Computed values

When InGaZnO4 in the R3m structure with 11.1% Pb occupancy of the In positions (dopant density 1.4×10²¹ cm⁻³) (crystal with Ga and Zn in separate layers, periodic array of neutral dopants, at the undoped r2SCAN lattice, no spin-orbit coupling) is calculated with DFT (r2SCAN) (remark: not checked against measurements; its carriers are neither clearly free nor bound), the computed mean energy of the majority-spin Pb s level in the gap above the valence band edge is 1.46 eV, the computed bottom of the majority-spin Pb s level in the gap above the valence band edge is 1.35 eV, the computed top of the spin-majority Pb s states within the gap relative to the valence band maximum is 1.53 eV, the filling of the majority-spin lead s level in the gap is 96 % and the fraction of the majority-spin Pb s in-gap state localized on Pb is 34 %.